Computed values

Q: What does r2SCAN on r2SCAN+rVV10 geometries give for a surface Hf atom (bonded to 6 O, and to Cl of the adsorbate; 1.2 Å below the adsorbate-free surface's top heavy atom; one of 2 alike) beside the adsorbed product of the step HfCl3* → HfCl2* + Cl* (earlier: HfCl4 dissociates at its bond to Cl) on pristine monoclinic HfO2(-111) (at a coverage of 0.76/nm²) (remark: the product may have lower forms)?
A: The Q_Bader of Hf (ground state) is 2.62 e, the atoms-in-molecules (AIM) charge on Hf with the core vacancy present and its charge counted is 2.75 e and the max–min spread in initial-state Hf 4f7/2 chemical shifts among like atoms is 0.28 eV.